DFT results

ErTmAu2 in Amm2 by r²SCAN => density 13.37 g/cm³, energy above competing phases 0 meV/atom, states at Fermi level 0.66 per eV per atom
Mg5InBi4 in P-3m1 by r²SCAN+rVV10 => net magnetic moment 0.00 μB/atom
Zr2Sn in Pnma by r²SCAN => shear modulus 47 GPa, Young's modulus 123 GPa
BaLaAlTiO6 in F-43m, (110) surface by r²SCAN => surface energy 1.32 J/m2
BaV8O21 in P-1, (011)-oriented surface by r²SCAN => ionization energy 7.37 eV
thallium niobate in Fd-3m by r²SCAN+rVV10 => net magnetic moment 0.00 μB/atom
Mo9O23F8 in P1 by r²SCAN+U+rVV10 => formation energy -2.02 eV/atom
Sc2ZrTaReOs3 in Pmm2 by r²SCAN => shear modulus 100 GPa, Young's modulus 259 GPa
CdSc5N5 in P4/mmm by r²SCAN => net magnetic moment 0.00 μB/atom
Ti2VCrSi8 in P3221 by r²SCAN => largest atomic moment 0.41 μB, magnetisation 0.04 T, size of the spin polarisation at Fermi level 4 %, lead of parallel spins over the best other order 4 meV per magnetic atom
Na6(BO4)(BO3) in P-1 by HSE => formation energy -1.84 eV/atom
Ti36N43 in R3, H_i by r²SCAN => binding energy of one added H atom 1.07 eV, volume that one added H atom takes up -1.1 Å³, change of the cell's net moment with one H atom added 0.00 μB
Sr2CaF6 in P-3m1 by r²SCAN+rVV10 => shear modulus 37 GPa, Young's modulus 97 GPa
Sn3Te in P4/mmm, (100)-oriented surface by r²SCAN+rVV10 => surface energy 0.55 J/m2
WNi12Sn2Te2 in Amm2 by GGA-PBEsol => volume 13.9 Å³/atom
Ag2Si3O7 in Cmc21 by r²SCAN => density 3.98 g/cm³, energy above competing phases 34 meV/atom, cohesive energy 5.55 eV/atom
CaIn2Te2 in R-3m by HSE => theoretical band gap 0.20 eV
SnGe9 in P21 by r²SCAN+rVV10 => net magnetic moment 0.00 μB/atom
Rb12Na5MoBi6 in P-62m by HSE => theoretical band gap 0.00 eV
NbGeAs in P4/nmm by r²SCAN => net magnetic moment 0.00 μB/atom
Tl3BaCd2Cl3F6 in Cmcm by r²SCAN+rVV10 => formation energy -2.29 eV/atom
Ti14W4B4C17 in R-3m by GGA-PBEsol => formation energy -0.71 eV/atom
Pb5Sn5Se9S in Pmc21 by HSE => theoretical band gap 0.99 eV
CdI2-type nickel dioxide by r²SCAN+U => formation energy -0.69 eV/atom
scandium(III) sulfide in Fddd by r²SCAN+rVV10 => bulk modulus 64 GPa
MnIrB in Cmcm by r²SCAN => volume 10.8 Å³/atom
CuZn10GaS12 in P31m by r²SCANh => volume 19.5 Å³/atom
Ra2PO2N2H in Pnma by r²SCAN+D4 => theoretical band gap 3.66 eV
thallium magnesium fluoride in P63/mmc, (10-10)-oriented surface by r²SCAN+rVV10 (remark: from the mean of two faces 0.5 eV apart) => semilocal electron affinity 1.73 eV, semilocal ionisation energy 6.80 eV
Mo2TeI2 in Cmcm, (100) surface by r²SCAN+rVV10 => ionization energy 4.44 eV
orthorhombic silver sulfate in Fddd by G0W0 from r²SCAN (with r²SCAN's spin-orbit coupling added) => theoretical least direct gap by G0W0 with spin-orbit coupling 3.93 eV, theoretical excess of the least direct gap over the band gap by G0W0 with spin-orbit coupling 0.30 eV
Rb3LiO2 in C2/m by r²SCAN => formation energy -1.25 eV/atom